Computed values

1. formation of Mo(CO)4* and NH* from Mo(NH)(CO)4* on the Mo/N-terminated (001) facet of β-phase Mo2N: harmonic transition-state theory on RPBE//rev-vdW-DF2 (remark: a bond is so stretched that an adsorbate may be little more than its pieces; a ligand is bound by another atom than usual) lg(k_rev/s⁻¹) at 300 °C, site-normalised, unit coverages 8.9
2. o-hafnia (space group #29), Br at the O position, substitutional 4a site bonded to 3 Hf and 1 O, mean bond length at the site 2.21 Å, atoms exchanged with the pure elemental phases: r²SCAN with HSE06 band edges (remark: not converged with the cell's size; not checked against measurements) formation energy (EF = Eg/2) 6.30 eV, lowest-formation-energy charge state at midgap 1 e